{"compound": "Cu2O(100) at a bridging OH coverage of 5.6 nm⁻² (a proxy for the native oxide on Cu) versus amorphous SiO2 at a surface OH coverage of 4.1 nm⁻²", "system": "initial uptake of MoCl5 after the inhibitor aniline (100 Pa; a full layer wherever it stays), precursor at 10 Pa", "method": "transition-state theory on r²SCAN+rVV10 (no better than guessing on published processes)", "remark": "this method missed its lab check on sticking probabilities; first steps on ideal surfaces, not a film's selectivity; one patch of a glass that a learned potential made; the limits are for a further step that takes 1 s or no time; the slab has a lower form; this approach missed its lab check on selectivity; uptake on SiO2 may be too low; uptake on oxidised Cu is rough", "lower limit of log10(uptake rate on oxidized Cu / uptake rate on SiO2) at 250 °C": -15.1, "lower limit of log10(uptake rate on oxidized Cu / uptake rate on SiO2) at 400 °C": -11.6, "lower limit of log10(uptake rate on oxidized Cu / uptake rate on SiO2) at 550 °C": -9.4, "upper limit of log10 of the uptake rate on oxidised Cu over that on SiO2 at 250 °C": -12.6, "upper limit of log10 of the uptake rate on oxidised Cu over that on SiO2 at 400 °C": -9.7, "upper limit of log10 of the uptake rate on oxidised Cu over that on SiO2 at 550 °C": -7.8}